Calculated properties

| Crystal | Symmetry | Case | Functional | Remark | Result |
|---|---|---|---|---|---|
| CsKTeCl4I2 | I-4m2 | - | DFT-r2SCAN | - | D_calc 3.530 g/cm³; average nearest-neighbor distance 2.930 angstrom; mean Cs–neighbor distance (12 nearest neighbors) 3.873 angstrom; mean K–neighbor distance (12 nearest neighbors) 3.873 angstrom |
| AlB2-type yttrium diboride | P6/mmm | Na dopant on an Y site, 1 in 8 | DFT-r2SCAN | - | reflectance at 589 nm 42.75 %; n at 589 nm 2.478; extinction coefficient k at 589 nm 2.284; n at 193 nm 2.294; extinction coefficient k at 193 nm 1.440 |
| Si8C7Ge | F-43m | B substituting for C (site 2 of 2), 1 in 28 | DFT-PBEsol | doubtful | net μ_spin per cell 0.459 Bohr magnetons; maximum site-projected spin moment 0.025 Bohr magnetons |
| Ca₂Ir₃PtSi₄ | C222 | Al dopant on a Si site (site 2 of 3), 1 in 12 | DFT-PBEsol | - | DOS within ~0.4 eV of EF 0.459 states/eV per atom |
| HfSeTe | F4̄3m | (0 0 1) face, 10.9 Å film | MS-PBEl | doubtful: it includes the strain energy of another functional's geometry | surface energy per unit area 0.32 J m-2 |
| ScRhZn₄ | F4̄3m | neutral Rh vacancy, 24-atom cell, from the pure elements | DFT-HSE06 | doubtful: it includes the strain energy of another functional's geometry | formation energy E_f 4.14 eV |
| TaNi₆Zn | P6̄m2 | neutral Zn antisite on the Ni site (site 1 of 2), 24-atom cell | HSE12 | doubtful: the average over energy may be far from the value at the Fermi level itself, and can even change the other way | DOS within ~0.4 eV of EF 0.273 states/eV per atom |
| MoCoGe | Pnma | - | DFT-HSE06 | doubtful: it includes the strain energy of another functional's geometry | enthalpy of formation 0.07 eV/atom |
| Li₁₀N₃Br | P6̄m2 | neutral interstitial Xe, 28-atom cell, from the pure elements | DFT-r2SCAN | - | formation energy E_f 3.79 eV |
| Ba3Ag4Sn2 | C2/m | (010) surface, 9.6 Å film | DFT-PBEsol | - | surface energy per unit area 0.67 J m-2 |
| MnPt₇Si₂ | I4/mmm | (1 0 0) face, 5.9 Å film | DFT-HSE06 | not the ground state | net magnetic moment μ 0.50 μB per atom |
| BaAu2AlSn | P4/nmm | neutral Sn-on-Au antisite (4-fold site), 30-atom cell | DFT-r2SCAN | - | average outward movement of the atoms coordinating the defect site 0.141 angstrom; max. displacement of host atoms 0.176 angstrom |
| Ba₂PtAl | R3m | (112̄0) face, 4.4 Å film | PET-MAD-S 1.6 (machine-learned potential) | - | surface energy per unit area 0.48 J m-2 |
| AgHg₂GaSe₄ | I4̄2m | In dopant on a Hg site, 1 in 8 | DFT-PBEsol | - | substitution energy -0.24 eV |
| AgHg3BiO6 | R-3c | - | DFT-PBEsol | doubtful: the cell is unstable against strain in DFT | C11 47.76 GPa; C12 71.54 GPa; C13 41.08 GPa; C33 99.68 GPa; C44 6.95 GPa |
| WRuPdSi₃ | Pmm2 | - | DFT-r2SCAN | - | length of lattice vector a 4.097 angstrom; lattice constant b 4.106 angstrom; c-axis lattice parameter 5.710 angstrom; D_calc 8.221 g/cm³; average nearest-neighbor distance 2.478 angstrom; mean Pd–neighbor distance (8 nearest neighbors) 2.515 angstrom |
| CaPtGe | P31m | neutral native Pt interstitial, 27-atom cell, from the pure elements | PET-OMat-S (machine-learned potential) | - | formation energy E_f 0.99 eV |
| NbSi | P213 | - | PBEsol+DMFT | - | largest persistent d-electron local moment in the paramagnet 0.098 Bohr magnetons; highest instantaneous on-site magnetic moment of the d electrons 1.723 Bohr magnetons; QP mass enhancement 1.077 |
| Mg3YPd4 | P4/mmm | neutral Y vacancy, 32-atom cell, from the pure elements | DFT-PBEsol | - | formation energy E_f 3.09 eV |
| ordered WSi₀.₅Ge₁.₅ | Amm2 | - | LAK | - | DOS within ~0.4 eV of EF 0.307 states/eV per atom |
| Zr2Ge | - | (100) film, about 8 Å thick, with Sb for the outermost Ge | DFT-PBEsol | - | DOS within ~0.2 eV of EF 1.126 states/eV per atom |
| Ru2Rh | P3m1 | Pd substituting for Rh (site 4 of 4), 25% Pd | DFT-PBEsol | - | DOS within ~0.4 eV of EF 0.979 states/eV per atom |
| CdPb₃SSeTe₂ | Fmmm | - | MVS | - | hole eff. mass (directional harmonic avg.) 0.126 m0 |
| Y₂Au₂Pb | P4₂/mnm | - | DFT-HSE06 | - | DOS within ~0.4 eV of EF 0.366 states/eV per atom |